Calculations on the reactant complex of the gas-phase ligand exchange Ru(MeCp)2 + AlH3 → RuH(MeCp) + AlH2(MeCp) (singlet state) with ωB97M-V//ωB97X-D3(BJ) (remark: not checked against measurements) yield an enthalpy at 298 K relative to the separated reactants of -41.0 kJ/mol.
With r2SCAN-D4//ωB97X-D3(BJ), we obtain for an intermediate of the gas-phase ligand exchange HfCl4 + Al(N(CH3)2)3 → Hf(N(CH3)2)Cl3 + Al(N(CH3)2)2Cl (singlet, with both the old and the new bonds) (remark: not checked against measurements) an enthalpy at 298 K relative to the separated reactants of -178.3 kJ/mol.
With PW6B95-D3(BJ)//ωB97X-D3(BJ), we obtain for an intermediate of the gas-phase reaction Al(CH3CH(CH3)O)(CH3)2 + Si(OH)3(Si(OH)3) → Al(Si(OH)3)(CH3)2 + Si(OH)3(OCH(CH3)2) (singlet, whose only reacting bonds are the old Al-O and the new Si-O; second reactant: a molecular model of an oxygen vacancy, which is an Si-Si bond; surface modeled: silica) (remark: not checked against measurements) an enthalpy at 298 K relative to the separated reactants of -78.7 kJ/mol.
Calculations on the post-reaction complex for the gas-phase ligand metathesis AlH(CH3)2 + Al(C2H5)3 → Al(C2H5)(CH3)2 + AlH(C2H5)2 (singlet state) with ωB97M-V//ωB97X-D3(BJ) (remark: not checked against measurements) yield an enthalpy at 298 K relative to the separated reactants of -115.4 kJ/mol.
Calculations on the reactant complex of the gas-phase reaction CoCp(CO) + B(OH)(OSiH3)2 → CoH(OB(OSiH3)2)Cp(CO) (triplet; second reactant: a molecular model of boron's hydroxyl; surface modeled: silica) with PBE0-D3(BJ)//ωB97X-D3(BJ) (remark: not checked against measurements) yield an enthalpy at 298 K relative to the separated reactants of -38.1 kJ/mol.
With PW6B95-D3(BJ)//ωB97X-D3(BJ), we obtain for the complex of Al(C2H5)2(SiH3) with SiH3CH2CH3 resulting from gas-phase silyl group transfer between Al(C2H5)3 and Si2H6 (singlet state) (remark: not checked against measurements) an enthalpy at 298 K relative to the separated reactants of -44.1 kJ/mol.
Calculations on the product complex of the gas-phase protolysis Rh(C2H4)2(acac) + HCl → Rh(C2H4)2Cl + Hacac (singlet; Hacac: acetylacetone (enol), acac: acetylacetonate) with ωB97M-V//ωB97X-D3(BJ) (remark: not checked against measurements) yield an enthalpy at 298 K relative to the separated reactants of -41.1 kJ/mol.
With PBE0-D3(BJ)//ωB97X-D3(BJ), we obtain for a reaction intermediate of Ti(CH3)Cl3 + BH3 → TiH(CH3)Cl2 + BH2Cl (ligand exchange, gas phase) (in the singlet state, with the new bonds and those yet to be cleaved) (remark: not checked against measurements) an enthalpy at 298 K relative to the separated reactants of -76.4 kJ/mol.